Simulation summary

Compound & Symmetry & Case & expt. & Functional & Remark & Result \\
\hline
selenium (Se) & Pm-3m & - & Se (phase not stated): bulk modulus 9.1 GPa (298 K, isothermal) & PBE+D3(BJ) & - & bulk modulus B$_{0}$ 79 GPa \\
InNbO$_{6}$Pb$_{2}$ & P4/mmm & - & - & mBJ & doubtful & effective mass of electrons 0.57 m_e \\
Bi$_{2}$InO$_{6}$Sc & R-3 & - & - & GGA-PBEsol & - & polycrystalline shear modulus in the Voigt-Reuss-Hill approximation 55.90 GPa; Hill Young's modulus E$_{H}$ 141.0 GPa; C$_{11}$ 215.9 GPa; C$_{12}$ 88.39 GPa; C$_{13}$ 43.96 GPa \\
VW & Cmmm & (001)-plane biaxial strain: +2%, cell clamped out of plane & - & revPBE & - & Fermi-level density of states 1.041 states/eV per atom; mean Fermi velocity ⟨v$_{F}$⟩ 4.377 10⁵ m/s; strain-induced change in total energy 19.44 meV/atom; average in-plane normal stress (+ tensile, − compressive) 9.744 GPa \\
HfSiSm & I4/mmm & - & - & GGA-PBE & - & a 4.213 Å; length of lattice vector c 16.15 Å; mass per unit volume 8.274 g/cc; ⟨d$_{NN}$⟩ 2.939 Å; distance from silicon to the closest atom in its first coordination shell 2.838 Å; d$_{max}$ from Si to its first coordination shell 3.279 Å \\
O$_{6}$Pb$_{2}$SnZr & P4/mmm & - & - & SevenNet-0 (machine-learned potential) & - & enthalpy of formation -1.92 eV atom⁻¹ \\
NbSeS & - & sheet, on the lattice of MoSeS & - & GGA-PBE & - & calculated bandgap energy 0.00 eV \\
HfPtSe$_{2}$Te$_{2}$ & P2/m & - & - & rVV10 & - & N(E) within ~0.2 eV of E$_{F}$ 0.257 states/eV per atom \\